First-principles data

| compound | system | method | remark | result |
|---|---|---|---|---|
| bcc Mo(110) / 3.5 O atoms per nm² / bcc W(110) junction | stack given from the bottom up, maximum strain 0.3%, parallel close-packed rows | PBEsol + Landauer transport | the same calculation in r2SCAN missed its lab check on sharp joins of pure metals; an idealized interface | specific resistance (resistance × area) 0.564 fΩ m²; mean electron reflectivity seen from the lower Mo 45.7 %; mean electron reflectivity seen from the upper W 27.2 %; Landauer conductance per unit area 0.6461 ×10¹⁵ S/m² |
| α-cristobalite SiO2(101) with 4.9 single silanols per nm² | band of the bend of OH bonded to Si (the lower in wavenumber of 2 such; one mode per cell) at the reacting site after the step O-SiH3* + H2O → O-SiH2(OH)* + H2 (earlier: SiH3(NiPr2) binds at O-H and loses NiPr2 as HNiPr2), 1.6 nm² cell | r2SCAN+rVV10 | not checked against measurements; the product may have lower forms | IR intensity per cell with the field normal to the surface 25 km/mol |
| single Ru adatom at an A step (square microfacet) of Ru(0001) whose edge carries Ag in every third site | - | transition-state theory on RPBE with PBEsol's prefactor | the same calculation in r2SCAN+rVV10 missed its lab check on barriers; the adatom is metastable, as it's lower once it enters or rearranges the surface; the added element's arrangement is assumed; the prefactor is assumed, and may be tenfold off | Γ_ex per path for step descent at 25 °C 18000 s⁻¹; Γ_ex per path for step descent at 100 °C 800000 s⁻¹; Γ_ex per path for step descent at 250 °C 6.3e+07 s⁻¹; Γ_ex per path for step descent at 400 °C 7.1e+08 s⁻¹ |
| HfSiO₄ glass | one Ar atom, min.-energy site, 1 cell, d(center–nearest atom) = 3.23 Å in pristine glass, min. contact d(Ar···O) = 3.27 Å | r2SCAN on r2SCAN+rVV10 geometries | not checked against measurements; a learned potential made the glass | solution energy (relative to the free gas, negative if bound) -0.12 eV |
| one hafnium atom incorporated on the silicon sublattice of CoSi at 0.6 Å below the Co/Si-terminated (100) face | - | BEEF-vdW on rescaled rev-vdW-DF2 geometries | the same calculation in rev-vdW-DF2 missed its lab check on pure metals; the clean slab may be magnetic | Hf_Si defect formation energy with chemical potentials from solid Hf and solid Si 0.30 eV |
| WO₂(OH)₂(H₂O)₂ + C₄H₆O₆ = WO(C₄H₄O₆)(OH)₂(H₂O) + 2 H₂O (aqueous) | ligand, in any protonation state: L-tartrate | r2SCAN-D4/SMD//B3LYP-D4 with no outer waters | not checked against measurements, and ωB97M-V/SMD's mean absolute error on binding constants is 8.1 log units | log K_eq at 25 °C 5.0 |
| low-density a-InGaZnO₄ (ρ = 5.53 g/cm³) | In atom (bonded to 6 O; 3.66 Å from the defect) at an O vacancy holding one H (charge +1; as H on metal; the missing O was bonded to 2 In and 1 Zn; nearest metals In at 1.9 Å, In at 2.0 Å, In at 3.2 Å, Zn at 3.4 Å and In at 3.4 Å) | HSE06 on r2SCAN geometries | such values missed their lab check, which had only other elements; a learned potential made the glass; includes a lasting rearrangement of the glass | ¹¹⁵In quadrupolar coupling constant C_Q -327 MHz |
| the reaction Al(CH3)3Cl* → Al(CH3)2Cl* + CH3* on Al-terminated Al3Ta(110) | - | RPBE//rev-vdW-DF2 | this method puts whole depositions too far uphill | reaction energy at infinite separation of the adsorbed species -0.45 eV |